Simulation summary

yttrium oxyiodide (space group P4/nmm)
functional: r²SCAN+rVV10
CBM effective mass: 1.76 mₑ

Al1 Cu1 Li1 (space group Imma)
functional: r²SCAN, from the optical spectrum
plasma frequency of the conduction electrons: 5.38 eV

In2 Pt2 Sn1 Zn1 (space group P-4m2)
functional: r²SCAN
mean atomic volume: 20.7 Å³/atom

Ge1 Li2 Zn2 (space group I41/amd)
functional: GGA-PBE
enthalpy of formation: -0.21 eV atom⁻¹